1. reaction Rh(EtCp)(cod)* + O* → Rh(cyclo[CH2CH2CHCHCH2CHCHCH])(EtCp)* + OH* on Rh(111), cod: 1,5-cyclooctadiene: RPBE//rev-vdW-DF2 barrier height from the separately adsorbed reactants 1.79 eV